Simulation summary

* LiSr2RuO6 in I4/m, (100) surface, 8.2 Å film: r2SCAN D(E) averaged from about 0.2 eV below to about 0.2 eV above E_F 0.293 states/eV per atom, spin polarization near the Fermi level 99.98 %, largest local spin magnetic moment μ_spin 1.255 μ_B
* SrHfPt in P4/nmm, (100) surface, 11.7 Å film: PBEsol D(E) averaged from about 0.2 eV below to about 0.2 eV above E_F 1.214 states/eV per atom
* α-Sr2VO4 in I4/mmm: PBEsol D(E) averaged from about 0.2 eV below to about 0.2 eV above E_F 0.333 states/eV per atom, spin polarization near the Fermi level 83.24 %
* PdTiP, (001)-oriented film, approximately 11 Å thick, indexed in the ordered unit cell, with Hf on the outermost Ti sites: r2SCAN D(E) averaged from about 0.2 eV below to about 0.2 eV above E_F 0.653 states/eV per atom
* Al5Pd2Ba in Immm, (0 1 0)-oriented surface, 14.6-Å-thick slab: HSE06 D(E) averaged from about 0.2 eV below to about 0.2 eV above E_F 0.298 states/eV per atom
* MnPdGa2 in P4/mmm, (110) surface, 5.9 Å film: PBEsol D(E) averaged from about 0.2 eV below to about 0.2 eV above E_F 0.662 states/eV per atom, spin polarization near the Fermi level -23.70 %, largest local spin magnetic moment μ_spin 3.315 μ_B
* Zr4Hf2Sc in R-3m, (10-11)-oriented surface, 8.2-Å-thick slab: r2SCAN D(E) averaged from about 0.2 eV below to about 0.2 eV above E_F 1.433 states/eV per atom
* Al3AgNiPt in P3m1, (11-20)-oriented surface, 7.2-Å-thick slab: PBEsol (remark: doubtful) D(E) averaged from about 0.2 eV below to about 0.2 eV above E_F 0.448 states/eV per atom
* L12 Co3V: r2SCAN D(E) averaged from about 0.2 eV below to about 0.2 eV above E_F 0.639 states/eV per atom, mean carrier speed at the Fermi energy 3.116 10⁵ m/s
* CuNiZr2 in P21/m: LDA D(E) averaged from about 0.2 eV below to about 0.2 eV above E_F 0.891 states/eV per atom
* ZnAuCa4 in P4/mmm, (1 1 0)-oriented surface, 10.3-Å-thick slab: HSE06 (remark: doubtful) D(E) averaged from about 0.2 eV below to about 0.2 eV above E_F 0.775 states/eV per atom
* BaPt2Sb2 in C2/m, (110) surface, 4.8 Å film: HSE03 D(E) averaged from about 0.2 eV below to about 0.2 eV above E_F 0.429 states/eV per atom
* Ti2BN in Cmcm: N12 D(E) averaged from about 0.2 eV below to about 0.2 eV above E_F 0.374 states/eV per atom
* GaPtBa2 in R3m, (11-20)-oriented surface, 6.7-Å-thick slab: r2SCAN D(E) averaged from about 0.2 eV below to about 0.2 eV above E_F 1.069 states/eV per atom
* Ir8Fe3, (100)-oriented film, ~8 Å thick ({510} of the parent cubic lattice), outermost Ir replaced by Co: HSE06 D(E) averaged from about 0.2 eV below to about 0.2 eV above E_F 0.530 states/eV per atom, spin polarization near the Fermi level 5.74 %, largest local spin magnetic moment μ_spin 3.565 μ_B
* Al3Pt2Sr2 in C2/m, (0 0 1)-oriented surface, 12.9-Å-thick slab: HSE06 (remark: doubtful) D(E) averaged from about 0.2 eV below to about 0.2 eV above E_F 0.275 states/eV per atom
* InBa4O in I41/a, (0 0 1)-oriented surface, 4.5-Å-thick slab: vdW-DF D(E) averaged from about 0.2 eV below to about 0.2 eV above E_F 1.124 states/eV per atom
* Ni2CoV3 in P4/mmm, (1 1 0)-oriented surface, 3.5-Å-thick slab: PBEsol D(E) averaged from about 0.2 eV below to about 0.2 eV above E_F 1.462 states/eV per atom
* Al2Pt5Y in I4/mmm: PBEsol D(E) averaged from about 0.2 eV below to about 0.2 eV above E_F 0.213 states/eV per atom, G_H 77.74 GPa, Hill Young's modulus E_H 206.0 GPa, elastic stiffness constant C11 280.6 GPa, elastic stiffness constant C12 153.0 GPa, elastic stiffness constant C13 158.5 GPa
* Ni3Pt in I4/mmm, (1 0 0)-oriented surface, 7.2-Å-thick slab: r2SCAN+rVV10 D(E) averaged from about 0.2 eV below to about 0.2 eV above E_F 1.153 states/eV per atom, spin polarization near the Fermi level -74.21 %, largest local spin magnetic moment μ_spin 1.028 μ_B
* W6NbTa in Imm2, (0 1 0)-oriented surface, 4.5-Å-thick slab: r2SCAN D(E) averaged from about 0.2 eV below to about 0.2 eV above E_F 1.073 states/eV per atom
* RuNiLaGe2 in I-4m2, (1 0 0)-oriented surface, 12.2-Å-thick slab: r2SCAN+rVV10 D(E) averaged from about 0.2 eV below to about 0.2 eV above E_F 0.449 states/eV per atom
* GaRhRuZr in F-43m, (1 1 0)-oriented surface, 8.8-Å-thick slab: r2SCAN D(E) averaged from about 0.2 eV below to about 0.2 eV above E_F 0.444 states/eV per atom
* Al5Si in P-62m: PBEsol D(E) averaged from about 0.2 eV below to about 0.2 eV above E_F 0.458 states/eV per atom